According to HSE06, P on Si's site next to interstitial F in α-quartz SiO2 (P3221) (charge +1, spin 1/2, about C1 symmetry, nucleus: O with 2 Si at 1.60 to 1.61 Å, 2.58 Å from the atom with the most spin) (remark: HSE06, which gave the structure, may spread the hole too far) has a p-projected spin magnetization within the atom's PAW sphere of 0.026 electrons.
At the HSE06 level, a molybdenum-for-hafnium substitution in monoclinic hafnia (P2_1/c) (charge -1, spin 3/2, about C1 symmetry, nucleus: O with 3 Hf at 2.12 to 2.24 Å and 1 Mo at 2.23 Å, 2.23 Å from the atom with the most spin) shows a p-projected spin magnetization within the atom's PAW sphere of 0.017 electrons.
At the HSE06 level, a defect pair of a nitrogen-for-oxygen substitution and interstitial hydrogen in rutile tin dioxide (charge +1, spin 1/2, about Cs symmetry, nucleus: O with 1 H at 0.98 Å and 3 Sn at 2.16 to 2.24 Å, 2.72 Å from the atom with the most spin) (remark: a lower, rearranged state exists) shows a p-projected spin magnetization within the atom's PAW sphere of -0.003 electrons.
According to HSE06, a nitrogen-for-oxygen substitution in wurtzite zinc oxide (P6_3mc) (charge 0, spin 1/2, about Cs symmetry, nucleus: O with 4 Zn at 1.98 to 1.99 Å, 3.14 Å from the atom with the most spin) (remark: its structure isn't quite that of the measured centre) has a p-projected spin magnetization within the atom's PAW sphere of 0.042 electrons.
At the HSE06 level, N on O's site next to a vacancy of In in InGaZnO4 (P2/m) (Ga and Zn ordered in rows, charge 0, spin 1, on the In site with 6 O at a mean 2.19 Å and the O site with 1 Ga and 3 In at a mean 2.15 Å, about C1 symmetry, nucleus: O with 1 Zn at 2.02 Å and 3 In at 2.13 to 2.17 Å, 2.97 Å from the atom with the most spin) shows a p-projected spin magnetization within the atom's PAW sphere of 0.026 electrons.
At the HSE06 level, a defect pair of a germanium-for-silicon substitution and the nitrogen vacancy in β-silicon nitride (P6_3/m) (charge -2, spin 1/2, on the N site with 3 Si at a mean 1.74 Å, about Cs symmetry, nucleus: N with 2 Si at 1.69 to 1.72 Å and 1 Ge at 2.01 Å, 2.01 Å from the atom with the most spin) shows a p-projected spin magnetization within the atom's PAW sphere of -0.006 electrons.
At the HSE06 level, an arsenic-for-oxygen substitution in sapphire (aluminum oxide) (charge 0, spin 1/2, about C2 symmetry, nucleus: O with 4 Al at 1.85 to 1.95 Å, 2.96 Å from the atom with the most spin, mean of 2 alike) shows a p-projected spin magnetization within the atom's PAW sphere of 0.010 electrons.
At the HSE06 level, interstitial carbon in beta-gallium(III) oxide (C2/m) (charge +3, spin 1/2, about Cs symmetry, nucleus: O with 1 C at 1.35 Å and 1 Ga at 1.96 Å, 1.35 Å from the atom with the most spin) (remark: this charge is never the stable one) shows a p-projected spin magnetization within the atom's PAW sphere of 0.040 electrons.
According to HSE06, a copper-for-silicon substitution in sinoite (disilicon dinitride oxide) (charge 0, spin 3/2, about C1 symmetry, nucleus: O with 1 Si at 1.60 Å and 1 Cu at 1.81 Å, 1.81 Å from the atom with the most spin) has a p-projected spin magnetization within the atom's PAW sphere of 0.148 electrons.